PBEsol run on Al8Cr4Th (I4/mmm, #139) finished: density of states within about 0.4 eV of the Fermi level = 0.786 states/eV per atom, spin polarisation near the Fermi level = -4.43 %, largest spin moment on one atom = 0.384 μB
MACE-MPA-0 (machine-learned potential) run on Ga3PAsSb (P3m1, #156) finished: shear modulus (Hill average) = 29.79 GPa, Young's modulus (Hill average) = 76.33 GPa, elastic constant C11 = 98.83 GPa, elastic constant C12 = 35.26 GPa, elastic constant C13 = 33.62 GPa, elastic constant C33 = 122.3 GPa
PET-OMAD-S (machine-learned potential) run on GaIn2 (Fmmm, #69) (remark: doubtful) finished: formation energy = 0.04 eV/atom
PBE run on BiNi2Y2Sb (R3m, #160) finished: volume = 22.1 Å³/atom
PBEsol run on AlSc5N6 (P2/m, #10), sulfur on the nitrogen site (S_N) (site 2 of 4), 1/12 substitution finished: substitution energy = 1.58 eV
revPBE run on SnVH(11-20) (P-6m2, #187), thickness t = 6.5 Å finished: density of states within about 0.2 eV of the Fermi level = 0.735 states/eV per atom
PBEsol run on Mg3Zn5O8 (P3m1), neutral Zn-on-Mg antisite (site 2 of 3), 48-atom cell finished: mean outward shift of the defect site's first shell of neighbours = 0.013 Å, largest shift of a host atom = 0.043 Å
PET-OMAD-S (machine-learned potential) run on monoclinic NbTe2(010) (C2/m, #12), thickness t = 3.6 Å finished: surface energy = 0.63 J/m2
LDA+U run on TaTiO4 (P2_1/c, #14) finished: density of states within about 0.4 eV of the Fermi level = 0.218 states/eV per atom, spin polarisation near the Fermi level = 57.09 %, largest spin moment on one atom = 0.775 μB
vdW-DF-C09 run on hcp Ag(0001) (P6_3/mmc, #194), thickness t = 7.1 Å finished: work function = 4.64 eV; vs lab value: Ag (phase not stated): work function 4.26 eV (polycrystal, not well substantiated, photoelectric)
LDA run on PbK2O3 (Cmcm, #63) finished: mean electron effective mass = 0.43 m_e
WC run on NiPtFe2 (Pmmm, #47) finished: density of states within about 0.2 eV of the Fermi level = 0.625 states/eV per atom, mean Fermi velocity = 4.113 10⁵ m/s, spin polarisation near the Fermi level = -36.81 %, largest spin moment on one atom = 2.676 μB
HSE06@PBE run on SnGeSeTe (Pmc2_1, #26), freestanding sheet, layer number N = 1 (remark: doubtful) finished: electron affinity = 3.20 eV
PBE run on PbSrCl4(11-20) (R-3m, #166), thickness t = 5.0 Å finished: electron affinity = 2.91 eV
PBE run on Ta5NbC3N3 (Imm2), neutral N vacancy (next to 5 Ta), 36-atom cell finished: density of states within about 0.4 eV of the Fermi level = 0.330 states/eV per atom
LDA run on VTiZrN3 (P3m1, #156) finished: density of states within about 0.4 eV of the Fermi level = 0.541 states/eV per atom
LDA run on wurtzite SiC, antimony on the silicon site (Sb_Si), 5.56% Sb doping, -0.75% biaxial strain in the (0001) plane finished: calculated widest gap near the Fermi level = 1.831 eV, calculated gap between filled and empty levels = 0.000 eV; vs lab value: undoped SiC (2H, P63mc): band gap 3.2 eV
PBE run on Sn2CGe (P-4m2, #115), neutral missing carbon atom (v_C), pure-element reservoirs, 32-atom supercell finished: formation energy = -1.84 eV
SevenNet-l3i5 (machine-learned potential) run on AlCsS2 (C2/c, #15) finished: shear modulus (Hill average) = 6.04 GPa, Young's modulus (Hill average) = 15.56 GPa, highest zone-centre vibration of the computed cell = 488.0 cm⁻¹, Poisson's ratio (Hill average) = 0.287, longitudinal speed of sound in a polycrystal = 2.670 km/s, transverse speed of sound in a polycrystal = 1.458 km/s
PBE run on TiZrSi4 (F222, #22), neutral missing silicon atom (v_Si) (next to 9 Si, 3 Ti and 2 Zr), cell size N_atoms = 36 finished: mean outward shift of the defect site's first shell of neighbours = -0.064 Å, largest shift of a host atom = 0.928 Å
PBE run on PdPtSi (I-4m2, #119), neutral silicon-on-platinum antisite (Si_Pt), 24-atom simulation cell, +3% equibiaxial strain parallel to (001) finished: density of states within about 0.4 eV of the Fermi level = 0.428 states/eV per atom
LDA run on Hf2ZrS6 (R-3), sheet, 1 layer finished: cleavage energy = 0.30 J/m2
r2SCAN run on CuAl (C2/m, #12) (remark: doubtful) finished: density of states within about 0.4 eV of the Fermi level = 0.317 states/eV per atom
PBEsol run on Ni4Pd3Ge4Si (Fmm2, #42), indium on the palladium site (In_Pd) (site 1 of 2), 1/6 substitution finished: density of states within about 0.4 eV of the Fermi level = 0.469 states/eV per atom